Calculations on Ta(NH3)Cp(CO) adsorbed on N-terminated ε-TaN(10-11) with rev-vdW-DF2 yield a shortest Ta–N bond length between adsorbate and surface of 2.06 Å, a nearest-neighbour distance from adsorbate Ta to surface Ta of 2.80 Å, a shortest C–Ta bond length between adsorbate and surface of 2.21 Å, a shortest H–Ta bond length between adsorbate and surface of 2.17 Å, a shortest O–Ta bond length between adsorbate and surface of 2.06 Å and a max. C-C bond length (adsorbate) of 1.54 Å.
With scalar-relativistic r2SCAN, we obtain for an isolated pair of neutral Cs and Bi atoms (lowest electronic state found, classical scattering by the repulsive part of the potential, by centre-of-mass energy) (remark: not checked against measurements) a transport cross section at 100 eV of 6.71 Å², a transport cross section at 300 eV of 4.24 Å², a transport cross section at 1000 eV of 2.42 Å² and a transport cross section at 3000 eV of 1.34 Å².
Calculations on an m-ZrO2 (010) slab in vacuum (P21/c, 6 cation layers) (1 O removed per 27 Å² of each surface, with 2 F added in place of each) with r2SCAN+rVV10 (remark: not checked against measurements; the k-mesh can miss a band edge) yield a depth of the bulk conduction band minimum below the mean vacuum level of the two faces of 4.10 eV.
With ωB97M-V//ωB97X-D3(BJ), we obtain for the gas-phase dissociation GeCl3(OiPr) → GeCl2(OiPr) + Cl (remark: not checked against measurements) a D_0 of 3.87 eV.
With optB88-vdW//rev-vdW-DF2, we obtain for molecularly adsorbed cyclohexa-1,3-diene on cobalt (0001) (chd: 1,3-cyclohexadiene) (remark: the same calculation in rev-vdW-DF2 missed its lab check) an adsorption energy, with more negative values meaning stronger binding of -1.60 eV and an E_f (vs. CH4(g), H2(g)) of 4.90 eV.
With r2SCAN+rVV10, we obtain for tBuNH2 adsorbed on bare TiN(100) (undissociated, 0.86 molecules/nm²) a shortest bond from adsorbate N to surface Ti of 2.32 Å and a maximum change in C–N bond length upon adsorption of 0.016 Å.
Calculations on a single Ru adatom at a B step of stepped Ru(0001) (triangular microfacet, every third step-edge site being Ti) with transition-state theory on RPBE with PBEsol's prefactor (remark: the same calculation in r2SCAN+rVV10 missed its lab check on barriers; the adatom is metastable, as it's lower once it enters or rearranges the surface; functionals disagree on its spin; the added element's arrangement is assumed) yield an intralayer hop rate per path on the terrace, 25 °C of 2.3 s⁻¹, an intralayer hop rate per path on the terrace, 100 °C of 640 s⁻¹, an intralayer hop rate per path on the terrace, 250 °C of 400000 s⁻¹ and an intralayer hop rate per path on the terrace, 400 °C of 1.4e+07 s⁻¹.
Calculations on an isolated neutral N–Re atom pair (lowest electronic state found, unrestricted calculation) with scalar-relativistic r2SCAN yield a ⟨S²⟩(R = 1.1 Å) of 2.01, a ⟨S²⟩(R = 1.2 Å) of 2.01, a ⟨S²⟩(R = 1.3 Å) of 1.00, a ⟨S²⟩(R = 1.4 Å) of 1.00 and a ⟨S²⟩(R = 1.5 Å) of 1.00.
With LAK on r2SCAN geometries, we obtain for a Zn atom (bonded to 4 O; 2.91 Å from the defect) at an O vacancy (charge +2; the missing O was bonded to 1 In, 1 Ga and 1 Zn; nearest metals In at 2.1 Å, Zn at 2.2 Å, Ga at 2.4 Å, Zn at 2.9 Å and Zn at 3.0 Å) in InGaZnO4 (amorphous) (remark: such values missed their lab check; a learned potential made the glass) a zinc-67 quadrupolar coupling C_Q of 35.2 MHz.
With harmonic transition-state theory on optB88-vdW//rev-vdW-DF2, we obtain for the elementary step HCOO* + * → CO2* + H* on W(110) (remark: the same calculation in rev-vdW-DF2 missed its lab check on barriers) a log₁₀ of the forward rate constant kf (s⁻¹) at 200 °C of 7.4, a log₁₀ of the forward rate constant kf (s⁻¹) at 300 °C of 8.5, a log₁₀ of the forward rate constant kf (s⁻¹) at 400 °C of 9.3 and a common logarithm of the rate constant of the back reaction in s⁻¹ per site, at 300 °C and unit coverages of 6.2.
Calculations on the dissociation of CHC* into C2* and H* on Si-terminated hexagonal MoSi2(10-11) with r2SCAN+rVV10//rev-vdW-DF2 (remark: the same calculation in rev-vdW-DF2 missed its lab check; the barrier may be too low, as DFT didn't follow the whole path) yield an activation energy from the adsorbed reactant of 1.89 eV.
Calculations on a surface Al atom (bonded to 3 O and Cl; 2.1 Å below the surface's top heavy atom; one of 7 alike) of chlorinated α-Al2O3(0001), with 5.1 terminal Cl and 5.1 bridging OH per nm² with r2SCAN on r2SCAN+rVV10 geometries yield an atoms-in-molecules (AIM) charge on Al in the ground state of 2.46 e and a net Bader charge of the core-ionized aluminum atom, core-hole charge included of 2.87 e.
Calculations on the reaction O-H* + MoCl5 → O-MoCl4* + HCl at a full inhibitor layer of trimethoxy(phenyl)silane (bound by SiPh(OMe)3 + H* → SiC8H11O2* + CH4O; 2.1 per nm²), less one molecule per cell, on non-crystalline SiO2 with 4.1 surface OH groups per square nanometer (1.45 nm² supercell) with optB88-vdW//r2SCAN+rVV10 (remark: not checked against measurements; one patch of a glass that a learned potential made; the reference layer relaxed to a lower form; the slab has a lower form) yield a transition-state level, with the zero of energy at the separated reactants of -0.15 eV, an activation barrier relative to the adsorbed state of 1.19 eV, a transition-state destabilization by the inhibitor (positive if raised), inhibited minus uninhibited surface at their respective best sites of 0.47 eV, a ΔE, separated reactants → adsorbed products of -0.99 eV and a ΔE_rxn (separated reactants → separated products) of -0.60 eV.
With r2SCAN + Landauer transport, we obtain for Al at the Σ27 (115)[1-10] symmetric tilt grain boundary in fcc Cu (substituting for Cu, 1.0 solute atoms per nm²) (remark: this method missed its lab check on pure metals' clean boundaries; may depend on the cell's size; may not be converged; the boundary changed form in its last relaxation) an added area-specific resistance vs. the undoped boundary of 0.012 fΩ m², a resistance-area product of 0.134 fΩ m², a R̄ of 13.1 % and a Landauer conductance per unit area of 0.9811 ×10¹⁵ S/m².
With rev-vdW-DF2 on r2SCAN+rVV10 geometries, we obtain for Zn (single atom) / free-standing pristine 1L 1H-WS2 (remark: not checked against measurements) a through-plane migration barrier across the sheet from the landing site of 6.76 eV.
With LAK + Boltzmann transport with a constant mean free path, we obtain for Mg in Im-3m (r2SCAN-optimized geometry) (remark: not checked against measurements; the lattice has imaginary phonons at 295 K in one or more functionals) a transverse ordinary magnetoresistance Δρ/ρ0 (three-axis mean, B × mean free path = 100 T·nm) of 1.2 %, a transverse ordinary magnetoresistance Δρ/ρ0 (three-axis mean, B × mean free path = 1000 T·nm) of 37 %, a longitudinal Lorentz-force magnetoresistance Δρ/ρ0 (three-axis mean, B × mean free path = 100 T nm) of 0.85 % and a longitudinal Lorentz-force magnetoresistance Δρ/ρ0 (three-axis mean, B × mean free path = 1000 T nm) of 23 %.